Computed values

compound & space group & theory & calculated least direct gap [eV] \\
\hline
silicon(IV) sulfide & P2$_{1}$/c & HSE06 hybrid DFT & 4.28 \\